First-principles data

BaCu₂O₄ [Cmmm] (temperature: 300) was studied in r2SCAN+U, where its phonon thermal conductivity κph in the direction where it is highest, from the Boltzmann equation with r2SCAN+U at 300 K equals 25.20 W/(m·K), its average lattice thermal conductivity of the isotopically pure crystal at 300 K (BTE, r2SCAN+U) equals 11.90 W/(m·K), its relative weight of four-phonon processes in the scattering of heat-conducting phonons at 300 K (r2SCAN+U Boltzmann transport) equals 9.9 %, its phonon mean free path at 50% cumulative lattice thermal conductivity at 300 K (BTE, r2SCAN+U) equals 13.4 nm, its BTE-calculated LTC along the a axis at 300 K using r2SCAN+U equals 25.20 W/(m·K) and its b-axis κL at 300 K from the phonon BTE with r2SCAN+U equals 4.29 W/(m·K).
NiPtO3 [R3c] (temperature: 300) was studied in r2SCAN+U (remark: without scattering by spins), where its phonon thermal conductivity κph in the direction where it is highest, from the Boltzmann equation with r2SCAN+U at 300 K equals 45.23 W/(m·K), its average lattice thermal conductivity of the isotopically pure crystal at 300 K (BTE, r2SCAN+U) equals 43.34 W/(m·K), its BTE-calculated LTC along the a axis at 300 K using r2SCAN+U equals 41.45 W/(m·K), its b-axis κL at 300 K from the phonon BTE with r2SCAN+U equals 41.45 W/(m·K) and its c-axis lattice thermal conductivity at 300 K from the Boltzmann transport equation with r2SCAN+U equals 45.23 W/(m·K).